DFT results

[ωB97M-V/SMD//B3LYP-D4] the aqueous cleavage of the Ge-Ge bond of GeH3-GeH3 (a cluster model of germanium) by water, 3 further explicit waters, in pure water, direct path with no adduct (remark: this method missed its lab check; no saddle was found, so a constrained structure stands in for it): electronic energy of the first transition state relative to the separated reactants (Ge-O forms and Ge-Ge breaks) = 137.9 kJ/mol
[ωB97M-V/SMD//B3LYP-D4] HF₂⁻-mediated Si–Si scission of SiH₂(OH)-Si(SiH₃)₂GeH₃ (a cluster representing SiGe) in aqueous medium, 3 additional explicit H₂O, etchant at 1 mol L⁻¹, associative reaction path (remark: this method missed its lab check; no saddle was found, so a constrained structure stands in for it): electronic energy ΔE of transition state 1 (2 hydrogen transfers and Si–O bond formation) referenced to the free reactants = 19.2 kJ/mol
[ωB97M-V/SMD//B3LYP-D4] aqueous SiF₃-OSiH₃ + H₂PO₄⁻ reaction (Si–O cleavage, SiO₂ cluster model), 3 additional explicit H₂O, etchant at 1 mol L⁻¹, associative reaction path (remark: this method missed its lab check; no saddle was found, so a constrained structure stands in for it): ΔE‡_el (separated reactants → TS1, Si-O bond formation) = -29.6 kJ/mol
[ωB97M-V/SMD//B3LYP-D4] F⁻-induced scission of the Si-Cl bond of the halogen-etched Si model cluster Si(SiH₃)₃-Cl in water, 2 additional explicit H₂O, etchant at 1 mol L⁻¹, associative reaction path (remark: this method missed its lab check; no saddle was found, so a constrained structure stands in for it): ΔE‡_el (separated reactants → TS1, Si-F bond formation) = -29.5 kJ/mol, electronic energy ΔE of the second TS (rupture of the Si–Cl bond) measured from the separated reactants = -46.9 kJ/mol
[ωB97M-V/SMD//B3LYP-D4] aqueous oxidation of the Si-Si bond of Si(OSiH3)3-SiH3 (a cluster model of silicon under its native oxide) by HO2⁻, stepwise oxidative pathway, 1 M etchant, 3 added explicit waters (remark: this method missed its lab check; no saddle was found, so a constrained structure stands in for it): ΔE‡_el (separated reactants → TS1, Si-O bond formation) = -26.3 kJ/mol
[ωB97M-V/SMD//B3LYP-D4] Si-F bond cleavage in Si(SiH₃)₃-F (cluster model of halogen-etched Si) by aqueous OH⁻, 1 further explicit water, etchant at 1 mol/L, associative path (remark: this method missed its lab check; no saddle was found, so a constrained structure stands in for it; with so few waters the separated reactants lie too high, so the etchant seems too reactive): relative electronic energy of TS1 (Si–O formation and H transfer, separated reactants set to zero) = -21.0 kJ/mol
[ωB97M-V/SMD//B3LYP-D4] aqueous cleavage of the Si-O bond of SiF3-OSO2OH (a cluster model of SiO2 in sulfuric acid) by OH⁻, 3 additional explicit H₂O, etchant at 1 mol L⁻¹, associative reaction path (remark: this method missed its lab check; no saddle was found, so a constrained structure stands in for it): ΔE‡_el (separated reactants → TS1, Si-O bond formation) = -214.4 kJ/mol
[ωB97M-V/SMD//B3LYP-D4] the aqueous cleavage of the Si-N bond of Si(NH2)2(OH)-NHSiH3 (a cluster model of silicon nitride) by HF with H3PO4, 3 further explicit waters, etchant at 1 mol/L, its parts already together, associative path (remark: this method missed its lab check; the vibrations don't confirm a saddle): ΔE‡_el (separated reactants → TS1, Si-F bond formation) = -63.0 kJ/mol